Simulation summary

rhombohedral ZnTiMoO6 (R3) by r²SCANh => calculated minimum vertical gap between the valence and conduction bands 4.22 eV, mass per unit volume 4.84 g cm⁻³
OsW2Te4 (P-1) by HSE06 => calculated minimum vertical gap between the valence and conduction bands 1.08 eV
monoclinic Rb6PtGe2O2S6 (P21/c) by HSE06 => calculated minimum vertical gap between the valence and conduction bands 3.33 eV, calculated band gap in the presence of spin-orbit coupling 3.21 eV
orthorhombic ScAsSe2S (Pnma) by HSE06 => calculated minimum vertical gap between the valence and conduction bands 1.39 eV
orthorhombic ordered LiZnIn0.5Ga0.5P2 (Pmm2) by r²SCAN => calculated minimum vertical gap between the valence and conduction bands 1.37 eV
Cu3HgZn2GaSiTe8 (P2) by HSE06 => calculated minimum vertical gap between the valence and conduction bands 1.23 eV, mass per unit volume 6.01 g cm⁻³, energy relative to competing phases 15 meV/atom
rhombohedral ordered Sb2Te0.5Se2.5 (R-3m) by r²SCAN+rVV10 => calculated minimum vertical gap between the valence and conduction bands 0.28 eV
orthorhombic LiCaN (Pca21) by HSE06 => calculated minimum vertical gap between the valence and conduction bands 2.51 eV
orthorhombic ScSbO4 (Cmmm) by r²SCAN => calculated minimum vertical gap between the valence and conduction bands 2.35 eV
orthorhombic InAsTe (Pnma) by HSE06 => calculated minimum vertical gap between the valence and conduction bands 0.72 eV
orthorhombic Pb2ThZrO6 (Pmma) by HSE06 => calculated minimum vertical gap between the valence and conduction bands 3.57 eV, mass per unit volume 8.46 g cm⁻³, energy relative to competing phases 100 meV/atom
CaSO4 (Pnma) by HSE06 => calculated minimum vertical gap between the valence and conduction bands 8.14 eV
rhombohedral Cu3Ag3Sn4Si6P12 (R3m) by HSE06 => calculated minimum vertical gap between the valence and conduction bands 0.57 eV, mass per unit volume 4.72 g cm⁻³
monoclinic PbInSeI (P21/m) by HSE06 => calculated minimum vertical gap between the valence and conduction bands 0.98 eV, calculated band gap in the presence of spin-orbit coupling 0.58 eV
Zn10Si9As12P4Te4 (I-4) by r²SCANh => calculated minimum vertical gap between the valence and conduction bands 1.64 eV, calculated band gap in the presence of spin-orbit coupling 1.50 eV, mass per unit volume 4.69 g cm⁻³, energy relative to competing phases 35 meV/atom
trigonal LaTiTaO6 (P312) by HSE06 => calculated minimum vertical gap between the valence and conduction bands 5.32 eV, calculated band gap in the presence of spin-orbit coupling 5.15 eV